With rev-vdW-DF2, we obtain for CC(O)CCHO on Ir(100) an adsorbate net charge from Bader charge analysis of -0.94 e, an adsorbate-induced work function change, one adsorbate per 1.19 nm² of 0.17 eV and a highest unscaled harmonic adsorbate frequency ω_max of 3047 cm^-1.